DFT results

- SrLaAuGe (space group F-43m), (110) face, film 7.9 angstroms in thickness: WC electronic DOS in a window of about ±0.2 eV centered on the Fermi energy 0.266 states/eV per atom
- Ti4TaRu3Al2 (space group P4mm), (110) face, film 4.3 angstroms in thickness: r²SCAN electronic DOS in a window of about ±0.2 eV centered on the Fermi energy 0.806 states/eV per atom